DFT results

polar orthorhombic (Pca21) HfO2 with Sc on 3.12% of the cation sites and Nb on 3.12% of the cation sites, stress-free, one quasi-random Hf30ScNbO64 cell, uniform polarization reversal through the tetragonal structure; r2SCAN+rVV10; anion switching displacement relative to the cations (mean) 0.571 Å; average effective charge carried by an anion during switching -1.95 e
o-HfO2 (Pca2₁, polar) with 4.69% of O sites vacant and uncompensated, Pbcm-mediated uniform switching, O displaced through the metal planes, Hf32O61 supercell, no external stress; r2SCAN+rVV10; anion switching displacement relative to the cations (mean) 0.694 Å; average effective charge carried by an anion during switching -2.05 e
ZnO (wurtzite), Cd content 25% of cation sites, unstressed, one Zn36Cd12O48 SQS, uniform polarity inversion across the flat-layer hexagonal state; r2SCAN+rVV10; anion switching displacement relative to the cations (mean) 1.246 Å; average effective charge carried by an anion during switching -2.00 e
polar orthorhombic HfO2 with Ti substituting for 6.25% of the cations, Hf30Ti2O64 SQS (one configuration), (111) film strained biaxially by -1%, collective polarization reversal, anions crossing the cation planes, Pbcm-mediated; r2SCAN+rVV10; anion switching displacement relative to the cations (mean) 0.669 Å; average effective charge carried by an anion during switching -2.04 e
Al0.67Sc0.33N (wurtzite), Mg content 2.08% and Hf content 2.08% of cation sites, unstressed, one Al30Sc16HfMgN48 SQS, uniform polarity inversion across the flat-layer hexagonal state; r2SCAN+rVV10; anion switching displacement relative to the cations (mean) 1.025 Å; average effective charge carried by an anion during switching -3.03 e
polar orthorhombic Hf0.5Zr0.5O2 with Ce substituting for 12.5% of the cations, σ = 0, Hf14Zr14Ce4O64 SQS (one configuration), homogeneous P reversal through P4_2/nmc; r2SCAN+rVV10; anion switching displacement relative to the cations (mean) 0.537 Å; average effective charge carried by an anion during switching -1.94 e
yttrium- and titanium-doped Pca2_1 ZrO2 with the two dopants on 12.5% and 6.25% of the cation sites respectively and 3.12% of the O sites vacant for charge compensation, zero external stress, single Zr26Y4Ti2O62 SQS cell, concerted ferroelectric switching by O migration across the cation layers via Pbcm; r2SCAN+rVV10 (remark: the polar phase is strongly distorted); anion switching displacement relative to the cations (mean) 0.779 Å; average effective charge carried by an anion during switching -1.99 e
polar orthorhombic (Pca21) HfO2 with Sc on 6.25% of the cation sites and Ta on 6.25% of the cation sites, σ = 0, Hf28Sc2Ta2O64 SQS (one configuration), homogeneous P reversal through P4_2/nmc; r2SCAN+rVV10; anion switching displacement relative to the cations (mean) 0.572 Å; average effective charge carried by an anion during switching -1.95 e
polar orthorhombic (Pca21) HfO2 with Ba on 3.12% of the cation sites and compensating vacancies on 1.56% of the O sites, stress-free, one quasi-random Hf31BaO63 cell, uniform polarization reversal with the polar and spacer layers swapping roles; r2SCAN+rVV10; anion switching displacement relative to the cations (mean) 0.535 Å; average effective charge carried by an anion during switching -1.94 e
polar orthorhombic (Pca21) HfO2 with Lu on 6.25% of the cation sites and Ta on 6.25% of the cation sites, stress-free, one quasi-random Hf28Lu2Ta2O64 cell, uniform polarization reversal with oxygen crossing the cation planes, through Pbcm; r2SCAN+rVV10; anion switching displacement relative to the cations (mean) 0.691 Å; average effective charge carried by an anion during switching -2.04 e
iron-doped HfO2 in the polar Pca2_1 phase, Fe on 18.8% of cation sites with compensating V_O on 4.69% of O sites, stress-free cell, one SQS of composition Hf26Fe6O61, uniform +P to -P reversal, polar ↔ spacer layers; r2SCAN+rVV10 (remark: an electronic state is unsure); anion switching displacement relative to the cations (mean) 0.444 Å; average effective charge carried by an anion during switching -1.94 e
polar orthorhombic Hf0.5Zr0.5O2 with Si substituting for 6.25% of the cations, biaxially strained (-2%) (111) film, single Hf15Zr15Si2O64 SQS, coherent polarization reversal through the tetragonal structure; r2SCAN+rVV10 (remark: the tetragonal structure is distorted); anion switching displacement relative to the cations (mean) 0.425 Å; average effective charge carried by an anion during switching -1.94 e